Calculations on intermetallic Zn₃Al (space group R3̄m, rhombohedral) (lattice fixed to that of Au₃Al) with PBEsol (remark: doubtful) yield a N(E) within ~0.2 eV of E_F of 0.319 states/eV per atom and a Fermi-surface average of v_F of 10.74 10⁵ m/s.
Calculations on MnHgS2 (space group P3m1) with HSE06 yield a magnetic moment per atom of 1.25 μB/atom.
With r2SCAN-L, we obtain for barium hafnium oxide (Ba₂HfO₄) (space group Pbam, orthorhombic) a reciprocal of the direction-averaged inverse hole effective mass of 1.579 m0.
Calculations on graphite (C) (space group P63/mmc) with rVV10 (remark: without LO-TO splitting) yield a maximum zone-center phonon frequency (no LO-TO splitting) of 1567 1/cm. Measurements on C (P63/mmc) find a highest zone-centre phonon of 1588 cm⁻¹ (hexagonal graphite, 298 K, E1u mode, infrared-active, infrared reflectance).
With r2SCAN, we obtain for Cs₂RbKCl₃F (space group Pm, monoclinic) a density ρ of 3.052 g/cm³, a mean nearest-neighbour (NN) spacing of 3.005 angstrom, a lattice parameter along the a axis of 7.915 angstrom, a b lattice parameter of 4.690 angstrom, a lattice constant c of 7.966 angstrom and a cell angle beta (conventional cell) of 108.4 °.
With r2SCAN, we obtain for PtGeSTe (space group C2/m, monoclinic) a minimum optical phonon frequency ω_min at the Γ point (imaginary modes negative) of 35.99 1/cm.
With SevenNet-l3i5 (machine-learned potential), we obtain for intermetallic BaCdCu₂Zn (space group I4̄m2, tetragonal) a bulk modulus of 45 GPa.
With PBEsol, we obtain for aluminum boride (AlB₂) (space group P6/mmm, hexagonal) a ρ_0λ along c of 6.741 10⁻¹⁶ Ω m².
With r2SCAN, we obtain for In2AlAs2N (space group Imm2) a density ρ of 5.491 g/cm³, a mean nearest-neighbour (NN) spacing of 2.330 angstrom, a lattice parameter along the a axis of 3.829 angstrom, a b lattice parameter of 4.045 angstrom, a lattice constant c of 16.42 angstrom and a mean bond length between the N site and its 4 nearest neighbours of 2.172 angstrom.
Calculations on B₄PAsSb₂ (space group Amm2, orthorhombic) ((010) in-plane biaxial strain of -1.5%) with vdW-DF3-opt2 yield a calculated E_g^dir of 0.560 eV.
Calculations on intermetallic InSn₂ (space group I4/mmm, tetragonal) with r2SCAN yield a resistivity–mean free path product in the basal plane of 7.294 10⁻¹⁶ Ω m² and a ρ_0λ along c of 10.16 10⁻¹⁶ Ω m².
With PBE0, we obtain for In₃P₂Bi (space group I4̄m2, tetragonal) (lattice fixed to that of In₃P₂Sb) a calculated E_g^dir of 0.595 eV.
With r2SCAN+rVV10, we obtain for intermetallic Ta₃Cu (space group P4/mmm, tetragonal) a volume per atom of 16.3 Å3/atom.
Calculations on ordered Zn₀.₅Cd₀.₅O (space group P4/mmm, tetragonal) (+2.4% uniaxial deformation along [001]) with PBEsol yield a volume per atom of 11.6 Å3/atom.
With r2SCAN+SOC, we obtain for tantalum molybdenum vanadium carbide (Ta₃MoV₂C₆) (space group P4mm, tetragonal) a N(E) within ~0.4 eV of E_F of 0.467 states/eV per atom.
Calculations on intermetallic Co₄Ni (space group Immm, orthorhombic) ((100) in-plane biaxial strain of -1.2%) with r2SCAN (remark: without LO-TO splitting) yield a maximum zone-center phonon frequency (no LO-TO splitting) of 266 1/cm.